Calculated properties

With r²SCAN+rVV10, we obtain for the interface between titanium nitride (001) and magnesium oxide (110) (rock salt type) a spacing of 2.20 Å.
Calculations on magnesium oxide (100) on body-centered cubic tungsten(100) with r²SCAN+rVV10 (remark: this method missed its lab check) yield a static permittivity of the film's bulk crystal along the normal of 9.38 and an electronic permittivity of the film's bulk crystal along the normal of 3.01.
Calculations on the La0.5Y0.5Sc0.75In0.25O3/calcium stannate heterojunction on SrTiO3(001) with a dielectric-dependent hybrid + spin-orbit coupling (remark: this method failed a lab check: barrier for electrons) yield an electron barrier from the first layer into the second of -2.332 eV.
With r²SCAN+rVV10, we obtain for CaZnF4(001) on zinc thiogallate (100) a work of separation of 0.73 J/m², a shortest distance across of 1.83 Å and an interface dipole of -0.79 eV.
With r²SCAN with HSE06 band edges, we obtain for the interface between nickel monosilicide and AlGaSb2(001) (remark: this method failed a lab check: a barrier's change between two contacts on one III–V crystal; this method failed a lab check: a barrier's change between two nitrides or other such compounds on Si or Ge) an electron barrier of 0.48 eV and a hole barrier of 0.37 eV.
Calculations on Fm-3m CoSi2(111) on Cmcm SnSe(111) with r²SCAN+rVV10 yield a shortest distance across of 2.34 Å and an interface dipole of 0.73 eV.
Calculations on I4/mmm Pt2Si(101) on P42/nmc ZrO2(001) with r²SCAN+rVV10 with HSE06 band edges (remark: this method failed a lab check: a barrier's change between two metals on one substrate) yield an electron barrier of 1.15 eV and a hole barrier of 4.54 eV.
Calculations on F-43m InSb(111)A on P63/mmc MoTe2(0001) with r²SCAN+rVV10 yield a work of separation of 0.33 J/m² and a shortest distance across of 3.55 Å.